First-principles data

According to scalar-relativistic r²SCAN, an isolated pair of neutral Xe and Ta atoms (lowest electronic state found) has a HOMO energy at 2.6 Å of -2.96 eV, a HOMO energy at 2.8 Å of -2.95 eV, a HOMO energy at 3 Å of -4.08 eV, a HOMO energy at 3.25 Å of -4.25 eV and a HOMO energy at 3.5 Å of -4.39 eV.